- ZrSeTe [C2/m]: HSE06 calculated band gap 0.00 eV
- Ca4Mg4Si3Ge [I4mm], +1% (001) biaxial strain: HSE06 calculated band gap 0.49 eV
- beta-quartz silicon(IV) oxide, uniaxially strained by +2.4% along [0001]: HSE06 calculated band gap 7.43 eV; vs experiment: unstrained SiO2 (amorphous, fused silica): band gap 9.0 eV (298 K)
- KLaNb2O6 [I-42m]: r2SCAN calculated band gap 0.00 eV
- Ti6Ge2Ta [P-62m]: r2SCAN calculated band gap 0.00 eV
- ScAgSe2 [P-3m1], ε_biax = +2.25% in the (10-10) plane, all other strains zero: HSE12 calculated band gap 1.98 eV
- sodium carbodiimide [C2/m], +1% (001) biaxial strain: SCAN0 (remark: doubtful: the differences between the cells may be largely numerical noise or rounding) calculated band gap 5.15 eV
- Ca4N2HCl [R-3m], on the lattice of Sr4N2HCl: HSE06 calculated band gap 3.18 eV
- LaY3Ag4O4 [I4mm]: AM05 calculated band gap 0.00 eV
- InGa3N3Sb [Cm], ε_biax = +2.4% in the (001) plane, all other strains zero: AM05 calculated band gap 0.00 eV
- Ge2TeSe6 [P-31m]: LDA calculated band gap 0.00 eV
- CsRbSnI6 [P4/nmm]: LDA calculated band gap 0.00 eV
- C4Cl3CoO4Ge [R3]: r2SCAN+D3(BJ) calculated band gap 3.31 eV
- VWO2 [R-3m]: PBEsol+DMFT calculated band gap 0.00 eV
- NbSn3S2Se6 [P2/m]: LDA calculated band gap 0.00 eV
- Co2NiPd2Al5 [P-1]: r2SCAN+rVV10 calculated band gap 0.00 eV
- UWB4 [Cmmm], +2% biaxial strain in the (001) plane: HSE06 calculated band gap 0.00 eV
- Cs2CdF4 [I4/mmm]: HSEsol calculated band gap 6.03 eV
- PbZrN2 [R-3m], lattice fixed to that of CaZrN2: HSE06 calculated band gap 0.64 eV
- C18H10Cl2As2O4 [P2_1/c]: r2SCAN+D3(BJ) calculated band gap 0.00 eV
- Rb2ZrI3Br3 [R-3m], under 1 GPa: DD-r2SCANH calculated band gap 3.64 eV
- BaZnBiH [P3m1], lattice fixed to that of SrZnBiH: HSE06 calculated band gap 1.41 eV
- SiF4 [C2/c], -1% biaxial strain in the (001) plane: DD-r2SCANH calculated band gap 15.41 eV
- PbWO4 [I41/a], on the lattice of CaWO4: HSE06 calculated band gap 3.58 eV; vs experiment: unstrained PbWO4 (scheelite, I41/a): band gap 3.9 eV